{"formula": "H diffusion along the Σ11 (332)[1-10] symmetric tilt grain boundary in bcc Mo", "xc": "DFT (r2SCAN)", "remark": "this method missed its lab check", "H_i migration barrier, [1-10] direction [eV]": 0.77, "H_i migration barrier, [11-3] direction [eV]": 0.28}
{"formula": "H diffusion along the coincidence interface of Mo(110) with two sheets of graphene", "case": "matched at 16:22 surface cells, rotated by 6.2°, graphene strained by -0.1% and -2.6%", "xc": "rev-vdW-DF2", "remark": "the same calculation in r2SCAN missed its lab check; an idealized interface", "H_i migration barrier, [-111] direction [eV]": 0.80, "H_i migration barrier, [1-12] direction [eV]": 0.80}